[r2SCAN meta-GGA] monoclinic La8RuIrPt2 [P2/m]: shortest La–Ru distance = 2.83 angstrom, shortest La–Ir distance = 2.87 angstrom, shortest La–Pt distance = 2.89 angstrom
[r2SCAN meta-GGA] Zr2(PO4)2(SO4) [Cc]: zirconium 4d occupation number per atom = 1.7, centroid of the occupied Zr 4d PDOS (E_VBM = 0) = -4.05 eV, phosphorus 3p occupation number per atom = 1.0, centroid of the occupied P 3p PDOS (E_VBM = 0) = -4.91 eV, sulfur 3p occupation number per atom = 1.2, centroid of the occupied S 3p PDOS (E_VBM = 0) = -6.88 eV
[r2SCAN meta-GGA] tetragonal Ba5Ca2 [I4/mmm]: volume = 59 Å^3/atom
[r2SCAN meta-GGA] hexagonal Nb3C2As [P63/mmc]: DOS-weighted average of E − EF over occupied As 4p states = -4.15 eV
[r2SCAN meta-GGA] HfTiBiP [P-3m1]: Hf 5d projected DOS at the Fermi level (states/eV per Hf atom) = 0.56, Ti 3d projected DOS at the Fermi level (states/eV per Ti atom) = 0.44, Bi 6s projected DOS at the Fermi level (states/eV per Bi atom) = 0.008, Bi 6p projected DOS at the Fermi level (states/eV per Bi atom) = 0.062, P 3p projected DOS at the Fermi level (states/eV per P atom) = 0.021
[r2SCAN meta-GGA] cubic ScRh2In [Fm-3m]: scandium 3d occupation number per atom = 1.7, DOS-weighted average of E − EF over occupied Sc 3d states = -2.78 eV, rhodium 4d occupation number per atom = 8.4, DOS-weighted average of E − EF over occupied Rh 4d states = -2.75 eV, indium 5s occupation number per atom = 1.1, DOS-weighted average of E − EF over occupied In 5s states = -6.70 eV
[r²SCAN+U] orthorhombic Mn2UPuO8 [Cmmm]: saturation magnetisation μ_0M_s = 0.92 T, spin polarization at the Fermi level = 100 %
[r2SCAN meta-GGA] rhombohedral Sr3AcRhO6 [R-3c]: ΔE_hull = 36 meV/atom, atomisation energy per atom = 5.52 eV per atom, volumetric mass density = 6.83 g cm⁻³, formation energy per atom including spin-orbit coupling = -2.669 eV per atom
[r2SCAN meta-GGA] Zr3PtAu2Al3 [P-62m]: average Bader volume of Zr = 14.4 Å^3, average Bader volume of Pt = 33.7 Å^3, average Bader volume of Au = 30.7 Å^3, average Bader volume of Al = 8.6 Å^3
[r²SCAN+rVV10 shifted to the HSE06 gap] cubic Fr2LiTlBr6 [Fm-3m]: static index of refraction (electronic only) = 2.02, clamped-ion dielectric permittivity ε(∞) = 4.07, refractive index at 589 nm = 2.24, direct absorption onset at α = 1 μm⁻¹ = 1.89 eV, calculated onset energy in excess of the band gap Eg = 0.28 eV, direct absorption onset at α = 10 μm⁻¹ = 2.73 eV
[r2SCAN meta-GGA] monoclinic CuAl [Cm]: formation enthalpy = -0.2 eV per atom; vs measured: CuAl (C2/m): formation enthalpy = -9.5 kcal/mol (298 K)
[r2SCAN meta-GGA] hexagonal Y2Cu3Al [P63/mmc]: imaginary part of the interband dielectric function at 0.5 eV = 41, imaginary part of the interband dielectric function at 0.75 eV = 40, imaginary part of the interband dielectric function at 1 eV = 48, imaginary part of the interband dielectric function at 1.25 eV = 37, imaginary part of the interband dielectric function at 1.5 eV = 25, imaginary part of the interband dielectric function at 2 eV = 19
[r2SCAN meta-GGA] rhombohedral Cd3Zn3(BO3)4 [R3]: energy spacing of the two uppermost valence bands = 0.17 eV
[r2SCAN meta-GGA] tetragonal Ni2PdGa2 [P4/mbm]: real relative permittivity (n² − k²) at 633 nm = -2.7, imaginary permittivity ε″ at 633 nm = 12
[r²SCAN+rVV10 shifted to the HSE06 gap] monoclinic Cs2PaS3 [C2/m]: static index of refraction (electronic only) = 2.04, clamped-ion dielectric permittivity ε(∞) = 4.17, refractive index at 589 nm = 2.12, optical anisotropy Δn in the long-wavelength limit = 0.043, 589 nm birefringence = 0.047, direct absorption onset at α = 1 μm⁻¹ = 2.74 eV
[r²SCAN+rVV10] CsTlTiCl6 [P312]: average Bader volume of Cs = 38.9 Å^3, average Bader volume of Tl = 32.3 Å^3, average Bader volume of Ti = 8.3 Å^3, average Bader volume of Cl = 33.2 Å^3
[r²SCAN+rVV10] Rb3MnSc3S8 [R-3m]: effective mass of electrons = 1.20 mₑ
[HSE06 hybrid DFT] tetragonal Ba2Au7As [P-4m2]: calculated band gap including spin-orbit coupling = 0.00 eV
[r2SCAN meta-GGA] monoclinic Sr2PuO5 [C2/c]: energy offset ΔE to the next same-spin valence band = 0.08 eV
[HSE06 hybrid DFT] orthorhombic KVO(PO4) [P212121]: calculated bandgap = 4.5 eV
[r²SCAN+rVV10 shifted to the HSE06 gap] orthorhombic Cs2AgAlSb2 [Ibam]: static index of refraction (electronic only) = 3.04, clamped-ion dielectric permittivity ε(∞) = 9.26, refractive index at 589 nm = 3.66, optical anisotropy Δn in the long-wavelength limit = 0.431, 589 nm birefringence = 0.751, direct absorption onset at α = 1 μm⁻¹ = 1.39 eV
[r2SCAN meta-GGA] trigonal Ba3MgPu2O9 [P-3m1]: ΔE_hull = 5 meV/atom, atomisation energy per atom = 5.79 eV per atom, volumetric mass density = 7.72 g cm⁻³, formation energy per atom including spin-orbit coupling = -3.186 eV per atom
[r2SCAN meta-GGA] Er6Ni2Ga [Immm]: intensity reflection coefficient at 450 nm = 50 %, intensity reflection coefficient at 550 nm = 56 %, intensity reflection coefficient at 633 nm = 57 %, intensity reflection coefficient at 650 nm = 57 %
[r2SCAN meta-GGA] rhombohedral Pt4Ag [R-3m]: volume = 16 Å^3/atom
[r2SCAN meta-GGA] monoclinic Mg5Co [C2/m]: mean Co spin magnetic moment including the spin polarization it induces = 1.41 μ_B
[r2SCAN meta-GGA] tetragonal MnFe2 [I4/mmm]: volumetric mass density = 7.53 g cm⁻³
[r²SCAN+rVV10] BaCaRhGa [R3m]: electric field gradient Vzz at Ba = -9.14 ×10²¹ V/m², EFG asymmetry parameter η at the Ba site = 0.00, magnitude of the Ba quadrupole coupling constant = 52.2 MHz, highest-frequency Ba NQR line = 26.1 MHz, electric field gradient Vzz at Ca = 0.33 ×10²¹ V/m², EFG asymmetry parameter η at the Ca site = 0.00
[r²SCAN+U] monoclinic Ca2CrTiO6 [P21/c]: chromium 3d occupation number per atom = 3.9, centroid of the occupied Cr 3d PDOS (E_VBM = 0) = -3.34 eV, titanium 3d occupation number per atom = 2.0, centroid of the occupied Ti 3d PDOS (E_VBM = 0) = -3.81 eV, oxygen 2p occupation number per atom = 5.1, centroid of the occupied O 2p PDOS (E_VBM = 0) = -2.88 eV
[r²SCAN+rVV10] AlSiSe3 [P-31m]: bulk modulus K = 37 GPa
[r2SCAN meta-GGA] cubic TmHO [F-43m]: energy spacing of the two uppermost valence bands = 2.47 eV
[r2SCAN meta-GGA] orthorhombic NbSn5 [Pmma]: imaginary part of the interband dielectric function at 3 eV = 21, imaginary part of the interband dielectric function at 5 eV = 7.9
[r2SCAN meta-GGA] Y6Zn23C [Fm-3m]: real relative permittivity (n² − k²) at 633 nm = -1.1, imaginary permittivity ε″ at 633 nm = 25